Simulation summary

r²SCAN run on InGaZnO4 (amorphous, low density, 4.75 g/cm³), H atom (neighbours In at 2.18 Å (which has 5 O); nearest O at 2.67 and 2.68 Å; H at 0.884 Å) at an O vacancy holding two H (charge +1; as H2; the missing O was bonded to 2 In, 1 Ga and 1 Zn; nearest metals Zn at 2.2 Å, Ga at 2.3 Å, In at 2.6 Å, In at 2.6 Å and Ga at 3.2 Å) (remark: not checked against measurements; a learned potential made the glass; this form is never the stable one in HSE06) finished: isotropic ¹H hyperfine coupling = 261 MHz, principal ¹H hyperfine value (smallest in size) = 255 MHz, principal ¹H hyperfine value (middle in size) = 258 MHz, principal ¹H hyperfine value (largest in size) = 271 MHz